Computed values

formula; symmetry; case; functional; remark; formation enthalpy [eV]
Sr2Rh3PdGe4; P-4m2; neutral Rh-on-Ge antisite (site 3 of 3), 30-atom cell, from the pure elements; PET-OMAD-S (machine-learned potential); -; 2.14
Ca2Pt3Cu intermetallic; No. 166; neutral Pt antisite on the Ca site (PtCa), 24-atom cell, from the pure elements; DFT-LDA; -; 2.10
sodium aluminum silicide NaAlSi; No. 129; neutral Al antisite on the Si site (AlSi), 24-atom cell, from the pure elements; MS2; doubtful: it includes the strain energy of another functional's geometry; 0.69
indium gallium telluride InGa2Te4; No. 82; neutral Ga vacancy (VGa), 35-atom cell, from the pure elements; HSE06 hybrid DFT; doubtful: it includes the strain energy of another functional's geometry; -1.84
scandium telluride Sc2Te3; No. 12; neutral interstitial Te (Te_i), 30-atom cell, Te-rich; r2SCAN meta-GGA; -; 1.89
La2PoH4; No. 166; neutral La vacancy (VLa), 49-atom cell, from the pure elements; HSE06 hybrid DFT; doubtful: it includes the strain energy of another functional's geometry; 7.73
Cd2ZnS2Te; No. 156; neutral Te antisite on the Cd site (TeCd) (site 1 of 4), 36-atom cell, from the pure elements; HSE06 hybrid DFT; doubtful: it includes the strain energy of another functional's geometry; 3.01
PbBiO2F; P21/m; neutral F vacancy, 30-atom cell, from the pure elements; r2SCAN meta-GGA; -; 4.89
yttrium scandium indium nitride YSc5InN7; No. 8; neutral Sc vacancy (VSc) (site 4 of 5), 28-atom cell, from the pure elements; r²SCAN+D3(BJ); -; 10.33
lanthanum cobalt nitride LaCoN3; No. 12; neutral interstitial F (F_i), 30-atom cell, from the pure elements; MS1; doubtful: it includes the strain energy of another functional's geometry; -3.84
Pt5S2Se3Te5; No. 156; neutral Se vacancy (VSe) (site 2 of 3), 60-atom cell, from the pure elements; rVV10; -; 1.61
scandium indium nitride Sc2InN3; No. 123; neutral In vacancy (VIn), 48-atom cell, from the pure elements; DFT (PBEsol); -; 4.37
Sr4MgZn3; Pmm2; neutral Mg-on-Sr antisite (next to 7 Zn), 32-atom cell, from the pure elements; DFT (PBEsol); -; 0.47
V2ReMoS8; Pmm2; neutral S vacancy (next to 2 Mo and 1 V), 24-atom cell, from the pure elements; rVV10; -; 2.75
Pd9AgSn2 intermetallic; No. 123; neutral Sn vacancy (VSn), 24-atom cell, from the pure elements; DFT-LDA; doubtful: it includes the strain energy of another functional's geometry; 4.35
TaW3S4Se4; Pmm2; neutral Se vacancy (next to 3 W), 24-atom cell, from the pure elements; MS0; doubtful: it includes the strain energy of another functional's geometry; 3.16
GaAl6P3As4; No. 2; neutral P antisite on the As site (PAs) (next to 5 Al and 1 Ga), 28-atom cell, from the pure elements; WC; doubtful: it includes the strain energy of another functional's geometry; -0.24
CoAg3C6N6; P-31m; neutral Ag vacancy, 32-atom cell, from the pure elements; DFT-LDA; doubtful: it includes the strain energy of another functional's geometry; 2.07
W2RuCuAl4 intermetallic; No. 25; neutral Cu antisite on the Al site (CuAl) (next to 8 Al and 4 W), 32-atom cell, from the pure elements; DFT (PBEsol); -; 1.13
scandium silicide Sc4Si3; No. 220; neutral interstitial B (B_i), 28-atom cell, Si-rich; rSCAN; doubtful: it includes the strain energy of another functional's geometry; 1.01
Rb2GeCl4Br2; No. 139; neutral Rb vacancy (VRb), 36-atom cell, from the pure elements; GAM; doubtful: it includes the strain energy of another functional's geometry; 4.69
indium gallium aluminum antimonide InGa2AlSb4; No. 115; neutral In antisite on the Al site (InAl), 32-atom cell, from the pure elements; MACE-MPA-0+D3(BJ) (machine-learned potential); -; 0.14
hafnium tungsten ruthenium carbide HfWRuC; No. 187; neutral W vacancy (VW), 32-atom cell, from the pure elements; MACE-MPA-0 (machine-learned potential); -; 3.34
Ti7CuAl6 intermetallic; No. 10; neutral interstitial O (O_i), 28-atom cell, from the pure elements; SevenNet-l3i5 (machine-learned potential); -; -4.71